When a neutral missing N atom (V_N) in willemite-II Si₃N₄ (No. 220) (28-atom supercell) is calculated with DFT (r2SCAN), the M_tot per cell is 1 μ_B and the maximum local spin moment is 0.104 μ_B.
When a neutral Br vacancy in vacancy-ordered double perovskite Cs2PtBr6 (Fm-3m) (36-atom cell) is calculated with SCAN, the M_tot per cell is 1 μ_B and the maximum local spin moment is 0.466 μ_B.
We ran PBE0 on In substituting for Sn in TiSnS4 (P3m1) (1 in 4) (remark: doubtful) and found that its M_tot per cell is 0.500 μ_B and its maximum local spin moment is 0.059 μ_B.
When a neutral missing Si atom (V_Si) (site 2 of 3) in SiSn (No. 156) (24-atom supercell) is calculated with revPBE, the M_tot per cell is 0.001 μ_B and the maximum local spin moment is 0.000 μ_B.
We ran DFT (LDA) on a C atom occupying a N lattice site (C_N) (next to 2 Al) in YScAl₄N₆ (No. 8) (with 5.56% carbon) and found that its M_tot per cell is 1 μ_B and its maximum local spin moment is 0.369 μ_B.
We ran DFT (PBEsol) on a P atom occupying a S lattice site (P_S) (site 1 of 3) in La₃AgSiS₇ (No. 173) (with 3.57% phosphorus) and found that its M_tot per cell is 1 μ_B and its maximum local spin moment is 0.469 μ_B.
When V substituting for W (site 1 of 2) in MgZnW2O8 (P2) (1 in 8) is calculated with DFT (r2SCAN), the M_tot per cell is 1 μ_B and the maximum local spin moment is 0.218 μ_B.
When a neutral missing Ga atom (V_Ga) (site 6 of 6) in a sheet of Ga₃Te₂Se (36-atom supercell) is calculated with HSE06@PBE (remark: doubtful), the M_tot per cell is 1 μ_B and the maximum local spin moment is 0.176 μ_B.
When a neutral Sr interstitial (Srᵢ) in Ba₃SrS₄ (No. 221) (32-atom supercell) is calculated with DFT (PBEsol) (remark: doubtful: the moment doesn't fit the electron count, so bands are partly filled on this k-mesh), the M_tot per cell is 0.958 μ_B and the maximum local spin moment is 0.070 μ_B.
We ran DFT (LDA) on a Hg atom occupying a B lattice site (Hg_B) in BAl₃N₄ (No. 215) (1 of 4 replaced) (remark: doubtful) and found that its M_tot per cell is 0.479 μ_B and its maximum local spin moment is 0.025 μ_B.
We ran DFT (PBE) on a neutral Cr vacancy in CuAlCr4S8 (I-4m2) (28-atom cell) and found that its M_tot per cell is 18 μ_B and its maximum local spin moment is 2.630 μ_B.
We ran DFT (LDA) on an Au atom occupying a Cd lattice site (Au_Cd) in CdZnSe₂ (No. 160) (1 of 7 replaced) (remark: doubtful) and found that its M_tot per cell is 0.003 μ_B and its maximum local spin moment is 0.001 μ_B.
When a N atom occupying a C lattice site (N_C) (site 2 of 2) in 4H-SiC (-1% (0001) epitaxial strain, dopant fraction 1/16) is calculated with PBE0 (remark: doubtful), the M_tot per cell is 0.500 μ_B and the maximum local spin moment is 0.007 μ_B.
When a neutral missing In atom (V_In) in In₃GaAs₄ (No. 215) (32-atom supercell) is calculated with DFT (PBE) (remark: doubtful), the M_tot per cell is 0.212 μ_B and the maximum local spin moment is 0.014 μ_B.
We ran TPSS on a neutral Bi-on-Se antisite defect (Bi_Se) in a sheet of Bi₂Te₂Se (35-atom supercell) (remark: doubtful) and found that its M_tot per cell is 0.498 μ_B and its maximum local spin moment is 0.096 μ_B.
When a neutral missing Al atom (V_Al) (next to 1 Al and 3 Se) in Al₂SeS (No. 187) (32-atom supercell) is calculated with PBE+D3(BJ) (remark: doubtful: the moment doesn't fit the electron count, so bands are partly filled on this k-mesh), the M_tot per cell is 0.556 μ_B and the maximum local spin moment is 0.031 μ_B.